Computed values

compound  case  functional  remark  result
α-BeO  P substituting for O (PO)  r2SCAN with HSE06 band edges  such peaks were too low in GaN; this method missed its lab check on levels  luminescence peak if a centre of charge 0 captures an electron radiatively 3.89 eV
gas-phase reaction AlCl2F → AlClF + Cl  -  r2SCAN+rVV10//PBE0-D3(BJ)  not checked against measurements  reaction enthalpy at 298 K 476.5 kJ mol⁻¹
Kr + Tc system (two neutral atoms in free space)  lowest electronic state found, unrestricted calculation  scalar-relativistic ωB97M-V  unlike r2SCAN's  number of unpaired electrons (n_α − n_β) at r = 1 Å 1; number of unpaired electrons (n_α − n_β) at r = 1.3 Å 1; number of unpaired electrons (n_α − n_β) at r = 2.2 Å 3
gas-phase reaction Pb(OMe)2 → Pb(OMe) + OMe  -  a collision-limit estimate on PBE0-D3(BJ)  not checked against measurements  log10 of the upper limit to the high-pressure-limit rate constant (s⁻¹) at 200 °C -9.8; log10 of the upper limit to the high-pressure-limit rate constant (s⁻¹) at 300 °C -4.9; log10 of the upper limit to the high-pressure-limit rate constant (s⁻¹) at 400 °C -1.4